Simulation summary

vdW-DF-cx gives Ge₃PbC₆ [R3m, no. 160] a density of states within about 0.2 eV of the Fermi level of 0.113 states/eV per atom.

GGA-PBEsol gives Fe5In [P-3m1] a density of states within about 0.2 eV of the Fermi level of 0.690 states/eV per atom, a spin polarisation near the Fermi level of -19.74 %, a largest spin moment on one atom of 2.405 μB, a magnetocrystalline anisotropy (positive for an easy axis) of 0.086 meV/atom, a magnetocrystalline anisotropy per volume (positive for an easy axis) of 1.103 MJ/m³ and an orbital moment of the most magnetic element of 0.060 μB.

PBE0@PBE predicts that Al2TaNbO8 [Pnc2] (at 12 GPa) has a calculated band gap of 5.83 eV.

GGA-PBEsol gives NpP [Fm-3m] a density of states within about 0.2 eV of the Fermi level of 3.304 states/eV per atom, a mean Fermi velocity of 0.914 10⁵ m/s, a spin polarisation near the Fermi level of 87.43 %, a shear modulus (Hill average) of 35.25 GPa, a Young's modulus (Hill average) of 94.99 GPa and an elastic constant C11 of 279.3 GPa.

GGA-PBEsol gives VMnIrRh [Pmmm] (+3% biaxial strain in the (001) plane) (remark: doubtful) a density of states within about 0.2 eV of the Fermi level of 0.910 states/eV per atom, a mean Fermi velocity of 3.938 10⁵ m/s, a spin polarisation near the Fermi level of -26.52 %, a largest spin moment on one atom of 2.219 μB, a magnetocrystalline anisotropy (positive for an easy axis) of -0.329 meV/atom and a magnetocrystalline anisotropy per volume (positive for an easy axis) of -3.968 MJ/m³.

r²SCAN predicts that Ta₂Nb₃Pd [Cmmm, no. 65] has a density of states within about 0.2 eV of the Fermi level of 0.889 states/eV per atom, a shear modulus (Hill average) of 58.19 GPa, a Young's modulus (Hill average) of 158.6 GPa, a Poisson's ratio (Hill average) of 0.363, a longitudinal speed of sound in a polycrystal of 4.777 km/s and a transverse speed of sound in a polycrystal of 2.216 km/s.

PET-OMat-S (machine-learned potential) gives AuPd4 [I4/mmm] an energy of formation of -0.03 eV per atom.

GGA-PBEsol gives Na₂Ba₂UO₂S₄ [P-1, no. 2] (+1.5% biaxial strain in the (001) plane) a lowest optical phonon at the zone centre (negative if imaginary) of 71.83 cm⁻¹, a mean electronic relative permittivity of 5.205 and a long-wavelength refractive index (mean over directions) of 2.281.

rev-vdW-DF2 predicts that RuO₄ [C2/c, no. 15] (at 3 GPa) has a calculated smallest direct gap of 2.253 eV.

LDA (VWN) gives Fe3Si [Fm-3m] (+1.2% uniaxial strain along [001]) a density of states within about 0.2 eV of the Fermi level of 1.075 states/eV per atom, a mean Fermi velocity of 1.732 10⁵ m/s, a spin polarisation near the Fermi level of 29.11 % and a largest spin moment on one atom of 2.407 μB. Measurements on unstrained Fe3Si (DO3, Fm-3m) find an ordered moment of 2.2 μB (for Fe, B site).

DFT-LDA gives TaCu₅Al₄ [P4/mmm, no. 123] a density of states within about 0.2 eV of the Fermi level of 0.236 states/eV per atom.

SCAN+rVV10 predicts that SnSi₃CGe₃ [P3m1, no. 156] has a density of states within about 0.2 eV of the Fermi level of 0.036 states/eV per atom.

HSE12s gives Sr₂UNiO₆ [Fm-3m, no. 225] a largest spin moment on one atom of 1.754 μB.

HSE predicts that BiVF₆ [R-3, no. 148] (on the lattice of BiCrF6) has a mean distance to the nearest neighbour of 1.983 Å and a mean distance from the V site to its 6 nearest neighbours of 1.942 Å.

r²SCAN predicts that TbMnSb₂ [P4/nmm, no. 129] (+1.2% biaxial strain in the (001) plane) has a volume of 25.0 Å³ per atom.

r²SCAN predicts that post-perovskite Fe₂O₃ [Cmcm, no. 63] has a density of states within about 0.2 eV of the Fermi level of 0.232 states/eV per atom, a spin polarisation near the Fermi level of 56.49 % and a largest spin moment on one atom of 4.111 μB. In experiments on Fe2O3 (α, corundum, R-3c), the ordered moment is 5 μB (for Fe).